DFT results

| Compound | Symmetry | System | Theory | Result | expt. |
|---|---|---|---|---|---|
| TiAu2 | I4/mmm | under biaxial strain of +1.5% in the (110) plane | PBEsol | lattice parameter along the a axis 3.433 Å; lattice parameter c 8.627 Å; density 14.44 g/cc; mean nearest-neighbour distance 2.785 Å; shortest bond length from Ti to its first coordination sphere 2.785 Å; maximum distance from Ti to its first-shell neighbors 2.897 Å | unstrained TiAu2 (C11b, I4/mmm): a = 3.419, c = 8.514 Å |
| tellurium disulfide | P-3m1 | - | r2SCAN+D3(BJ) | G_Hill 21.13 GPa; E_VRH 52.08 GPa; E − E(P212121) -63.21 meV atom⁻¹; VRH Poisson's ratio 0.232 | - |
| Mo4AlGeC2 | P-6m2 | +2.4% equibiaxial strain in (10-10), other strain components zero | r²SCAN | mean nearest-neighbour distance 2.290 Å; shortest bond length from Mo to its first coordination sphere 2.114 Å; maximum distance from Mo to its first-shell neighbors 2.155 Å | - |
| Cs3H2F | Fmmm | - | SOGGA11 | cell volume per atom 44 Å³ per atom | - |